Simulation summary

adsorbate-free Ru(0001), surface Ru atom (bonded to 9 Ru, and to C of the adsorbate; 0.1 Å above the adsorbate-free surface's top heavy atom) beside intact adsorbed CO2, areal coverage of 0.99 per square nanometer by RPBE ΔSCF on r²SCAN+rVV10 geometries -> binding energy of the Ru 3d5/2 photoemission line (zero at the Fermi level, calibrated using one measured line) 279.72 eV, Ru 3d5/2 binding energy shift relative to the substrate peak -0.27 eV
wurtzite ZnS with Ca on 16.7% of the cation sites, stress-free, one quasi-random Zn40Ca8S48 cell by DFT (LDA) (remark: not checked against measurements) -> lattice parameter a 3.860 Å, c-axis lattice constant 6.175 Å
gas-phase silyl group transfer between NbF₅ and SiH₄ producing Nb(SiH₃)F₄ and HF by transition-state theory with Eckart tunneling on PBE0-D3(BJ)//ωB97X-D3(BJ) (remark: not checked against measurements) -> log10 k at 100 °C (high-pressure limit, k in cm³ molecule⁻¹ s⁻¹) -35.3, log10 k at 200 °C (high-pressure limit, k in cm³ molecule⁻¹ s⁻¹) -30.5, log10 k at 300 °C (high-pressure limit, k in cm³ molecule⁻¹ s⁻¹) -27.3, log10 k at 400 °C (high-pressure limit, k in cm³ molecule⁻¹ s⁻¹) -25.1
SiBr₂N(CH₃)₂ adsorbed on the Si-terminated HfSi(210) surface (b < c < a) by RPBE//rev-vdW-DF2 (remark: the same calculation in rev-vdW-DF2 missed its lab check; a bond is so stretched that an adsorbate may be little more than its pieces; some starts fell apart, so it may be short-lived) -> ΔE_form against gas-phase CH₄, NH₃, SiH₄, HBr and H₂ 0.43 eV
perovskite-type SrTiO₃ in which barium replaces 3 of the strontium atoms in 4 formula units, lowest arrangement found, (001) film at -3% biaxial strain, space group P4mm, pseudocubic axes a ≤ b by DFT (LDA) (remark: not checked against measurements; for one orientation of the dopants; omits the quantum motion that keeps real SrTiO3 non-polar; includes local shifts around the defects) -> avg. Ti polar shift ∥ a 0.000 Å, mean Ti polar displacement ⟨u_b⟩ 0.000 Å, avg. Ti polar shift ∥ c 0.201 Å
Al (aluminum) (Fm3̄m), ledge along [011] on the (100)-oriented surface, not reconstructed, height of one monolayer by r²SCAN+rVV10 on rescaled PBEsol geometries (remark: not checked against measurements; not converged with the slab's thickness or the k-mesh; not resolved from the numerical error) -> inverse-square step repulsion constant A (A/w² contribution to the step energy per length at separation w) -60 meV Å
pristine α-Al₂O₃(0001), ordered monolayer of the phosphonic acid C12H27O3P (R-PO(OH)2 → RPO3H* + H*, R = dodecyl, H* on a surface anion), Γ = 2.56 molecules nm⁻², 1/cell by rev-vdW-DF2 (remark: not checked against measurements; protons moved, so the layer isn't quite the equation's product; includes a rearrangement of the surface) -> average reaction energy per adsorbate (uncoated surface and gas as reference, negative = favourable) -5.12 eV, monolayer formation energy per unit area from the uncoated surface and the gas (negative if favourable) -13.1 eV/nm²
Sc-Nb co-doped Pbcn HfO₂ (12.5 cat.% Sc, 12.5 cat.% Nb), stress-free, Hf₂₄Sc₄Nb₄O₆₄ SQS supercell, one configuration by DFT-r2SCAN (remark: not checked against measurements) -> shortest pseudocubic lattice parameter 4.879 Å, intermediate edge length of the pseudocubic cell 5.201 Å, pseudocubic long-axis length 5.730 Å
hydroxylated rutile SnO2(110), with 4.7 terminal OH and 4.7 bridging OH per nm², reaction OH* + BuSH → SBu* + H2O (BuSH = butanethiol), slab cell with a surface area of 1.29 nm² by rev-vdW-DF2//r²SCAN+rVV10 (remark: not checked against measurements; sensitive to the slab's thickness) -> reaction energy with the products still adsorbed, referenced to the separated reactants -0.67 eV, reaction energy including product desorption, relative to the separated reactants -0.15 eV, reaction energy for desorption of the gaseous product 0.52 eV
aqueous cleavage of the Hf-O bond of Hf(OH)3-OAl(OH)2(H2O) (a cluster model of doped or mixed HfO2) by OH⁻, reactants plus 3 explicit H2O, etchant conc. 1 M, hydrolysis route by LC-ωPBE-D3(BJ)/SMD//B3LYP-D4 (remark: this method missed its lab check; the change with temperature is unreliable; the metal has fewer neighbors than in many solids, so may react far more easily than its film; the metal may hold too few waters; ωB97M-V's barriers on metals are below measured ones; forms with a further bridge, which can be much lower, were left out) -> log10 of the per-bond transition state theory rate in s⁻¹ at 80 °C in 1 M etchant 5.9
zinc-blende gallium phosphide (F4̄3m), vacancy-assisted diffusion of substitutional Si on Ga sites, path: the lowest for long-range travel, charge -2 by DFT-PBEsol (remark: not checked against measurements) -> lowest principal value of the migration dipole tensor, P_saddle − ⟨P_ground⟩ with the ground state averaged over its orientations (positive when it dilates the lattice) -4.7 eV, ΔP_2 (ΔP_1 ≤ ΔP_2 ≤ ΔP_3), principal values of the saddle-point elastic dipole minus the orientation-averaged ground-state dipole, positive = expansive -3.0 eV, ΔP_max, largest principal elastic dipole of the transition state after subtracting the orientation-averaged ground-state dipole (positive for dilatation of the crystal) 4.6 eV
beta-silicon nitride, B substitutional on Si next to a H interstitial defect (B_{Si}–Hᵢ), total magnetic moment 0 μB for q = 0 and 1 μB for q = -1, metastable configuration at q = 0 by DFT-r2SCAN (remark: a lower electronic state was found; one charge is never the lowest (negative U); one vibration describes it poorly; such barriers missed their lab check, and real ones can be far lower) -> classical hole capture barrier at charge -1 from the configuration coordinate diagram 0.02 eV
RhF₅* dissociation to RhF₄* + F* on the RhAl(110) surface exposing both Al and Rh by optB88-vdW//rev-vdW-DF2 (remark: the same calculation in rev-vdW-DF2 missed its lab check) -> intrinsic activation energy of the surface step, from the adsorbed reactant 0.02 eV
CH₃C(CH₂)N* dissociation to CH₃C(CH)N* + H* on the CoSi(100) surface exposing both Co and Si by harmonic transition-state theory on r²SCAN+rVV10//rev-vdW-DF2 (remark: the same calculation in rev-vdW-DF2 missed its lab check on barriers; the energy of spin polarization is rev-vdW-DF2's; the slab's lower magnetic state isn't used) -> lg(k_fwd/s⁻¹) at 200 °C 7.6, lg(k_fwd/s⁻¹) at 300 °C 8.6, lg(k_fwd/s⁻¹) at 400 °C 9.3
rupture of the Ge–Si bond of GeH₂(SiH₃)-SiH₃ (a molecular model of SiGe) by F⁻-assisted water attack in aqueous medium, 3 additional explicit water molecules, 1 M etchant, direct pathway without adduct formation by PBE0-D3(BJ)/SMD//B3LYP-D4 (remark: this method missed its lab check; the change with temperature is unreliable; rough, as its top isn't a saddle; ωB97M-V's barriers for Ge and SiGe are far above those from measured etch rates) -> log10 of the per-bond transition state theory rate in s⁻¹ at 80 °C in 1 M etchant -14.3
amorphous InGaZnO₄ with a low mass density of 5.24 g cm⁻³, O atom (neighbours Zn at 1.92 Å (which has 4 O), Zn at 2.11 Å (5 O), In at 2.12 Å (6 O), In at 2.16 Å (6 O)), pristine structure from quench run 2, 1 eV line broadening, absolute energy scale set by the measured peak of ZnO by r²SCAN with half a core hole (remark: not checked against measurements; a learned potential made the glass) -> σ_peak (O K-edge absorption, 1st of 2 peaks) 1.21 Mb, σ_peak (O K-edge, 2nd of 2 peaks) 0.92 Mb
La,Nb-codoped polar orthorhombic ZrO₂ (Pca2₁) with 3.12% La and 3.12% Nb on the cation sites, no applied stress, one quasirandom Zr₃₀LaNbO₆₄ supercell, single-domain homogeneous reversal by way of the T phase (P4_2/nmc) by r²SCAN+rVV10 -> V_TS per cation 34.32 Å^3, computed bandgap energy (at the transition state) 3.75 eV
α-quartz silica (P3₂21), Ge substitutional on Si next to a P substitutional on Si (GeSi–PSi), charge +1, atom: Ge with 4 O at 1.72 to 1.80 Å, part of the defect by r²SCAN ΔSCF (remark: such values missed their lab check) -> ΔE_B(Ge 2p) relative to Ge_Si (q = 0) 1.28 eV, initial-state term of ΔE_B(Ge 2p) (reference: Ge on the Si site, defect charge 0) 1.30 eV, final-state component of the Ge 2p CLS (vs. Ge_Si with q = 0) -0.02 eV
GeAsSe (Pnna), Cl interstitial defect (Clᵢ) by DFT-HSE06 -> nearest-neighbor Cl-As distance (charge state +1) 2.14 Å, nearest-neighbor Cl-Ge distance (charge state -1) 2.79 Å
gaseous ReH2, name: rhenium dihydride by binary-encounter-Bethe (BEB) theory on Hartree-Fock orbitals with an ωB97M-V threshold (remark: not checked against measurements; Hartree-Fock's electronic state may differ from DFT's; a ground state's spin is unsure) -> total electron-impact ionization cross section at the peak 6.43 Å², electron energy at the peak of the ionisation cross section 64 eV
amorphous multicomponent oxide with In, Ga and Zn cations in a mole ratio of 2:2:1, O atom (bonded to 3 Ga and 1 Zn; 3.76 Å from the defect) at interstitial H (charge -1; as H on metal; nearest metals In at 1.9 Å, In at 2.0 Å, Ga at 2.8 Å, Ga at 3.0 Å and In at 3.3 Å) by DFT-r2SCAN (remark: such values missed their lab check; a learned potential made the glass; usually not the lowest form at this charge; the sign means little, as η is near 1) -> C_Q (e²qQ/h) of ¹⁷O 1.85 MHz, EFG asymmetry parameter η 0.90
inward hopping of H atoms at the stepped (321) facet of Mo, 1.8 H nm⁻², initial state: lowest-energy site ≤ 2.15 Å deep, final state: lowest-energy site 2.15–4.3 Å deep by r²SCAN+rVV10 on rescaled rev-vdW-DF2 geometries -> overall ΔE‡ (no ZPE correction) 0.23 eV
clean AlN(101̄0), O atom (in C2H3O2; bonded to C, and to Al of the surface; one of 2 alike) of reacted acetic acid (split into C2H3O2 (on Al) and H (on N)), areal coverage of 1.08 per square nanometer by HSE06 ΔSCF on r²SCAN+rVV10 geometries (remark: its lab check passed, but had no case like this; other products may be lower) -> O 1s binding energy (referenced to the vacuum level of the adsorbate-free surface, calibrated to one measured line) 537.86 eV
AlClI₂/θ-CuAl₂(001) (Al-terminated) by optB88-vdW//rev-vdW-DF2 (remark: the same calculation in rev-vdW-DF2 missed its lab check on binding energies) -> harmonic-oscillator adsorption free energy at 10 Pa, 200 °C -0.87 eV, harmonic-oscillator adsorption free energy at 10 Pa, 300 °C -0.61 eV, harmonic-oscillator adsorption free energy at 10 Pa, 400 °C -0.35 eV
TiSi (titanium monosilicide) (Pnma), Ti-rich by 0.2 at.% by RPBE + transition-state theory with r²SCAN vibrations (remark: the same calculation in r2SCAN missed its lab check on diffusion in compounds; leaves out a mechanism that could be faster; a lower path may exist) -> Arrhenius activation energy of the c-axis mass-transport diffusion coefficient of Si (not the tracer coefficient) at 300 °C 2.74 eV, log₁₀ of the c-axis Si diffusivity for net mass transport (not the tracer diffusivity) in cm²/s at 100 °C -40.2, log₁₀ of the c-axis Si diffusivity for net mass transport (not the tracer diffusivity) in cm²/s at 300 °C -27.3, log₁₀ of the c-axis Si diffusivity for net mass transport (not the tracer diffusivity) in cm²/s at 400 °C -23.7
the aqueous conversion of [CaF(OH)(H2O)6] (distorted square antiprismatic, singlet) to [CaF(OH)(H2O)4] (octahedral, singlet), balanced by liquid water by r²SCAN-D4/SMD//B3LYP-D4 with no outer waters (remark: not checked against measurements) -> standard Gibbs energy change (ΔG°, 25 °C) -0.8 kJ mol⁻¹
polar o-HfO₂ with 3.12% of the cations replaced by Mg and 1.56% of the O sites left vacant as compensation, on a (001) polar-phase template at -3% epitaxial strain, in its own energetically favored orientation, one Hf₃₁MgO₆₃ quasirandom configuration by DFT-PBEsol (remark: not checked against measurements) -> energy relative to the polar orthorhombic Pca2_1 film -60.4 meV per formula unit
the gas-phase dissociative ionization e⁻ + SnEt2 → SnEt⁺ + C2H5 + 2 e⁻ by PBE0-D3(BJ)//ωB97X-D3(BJ) (remark: not checked against measurements) -> thermodynamic threshold (T = 0 K) 8.78 eV
the gas-phase dissociation Rh(MeCp)(CO)2⁺ → Rh(CO)2⁺ + MeCp by ωB97M-V//ωB97X-D3(BJ) (remark: not checked against measurements; a ground state's spin is unsure) -> dissociation energy (T = 0 K) 4.25 eV
H₃PO₄-mediated Si–O bond scission in aqueous Si(OH)₃-OTi(OH)₃ (a molecular model of titanium silicate), 1 M etchant, 3 more waters treated explicitly, associative channel by r²SCAN-D4/SMD//B3LYP-D4 (remark: this method missed its lab check; the change with temperature is unreliable; a lower path may exist; the metal has fewer neighbors than in many solids, so may react far more easily than its film; the metal may hold too few waters; forms with a further bridge, which can be much lower, were left out) -> log10 of the per-bond transition state theory rate in s⁻¹ at 80 °C in 1 M etchant 1.6, log10 of the per-bond transition state theory rate in s⁻¹ at 160 °C in 1 M etchant 1.5
diamond (carbon), substitutional Hg dopant (HgC), total magnetic moment 1 μB for q = -1 and 0 μB for q = -2 by DFT-HSE06 -> generalized coordinate change ΔQ, charge states -1/-2 0.86 amu^½ Å, largest atom displacement on changing charge state, -1/-2 0.05 Å
BCl₃* on W(110) by detailed balance with unit sticking on rev-vdW-DF2 (remark: this method missed its lab check on binding energies) -> log10(k_des/s⁻¹) at 200 °C -5.0, log10(k_des/s⁻¹) at 300 °C -1.3, log10(k_des/s⁻¹) at 400 °C 1.3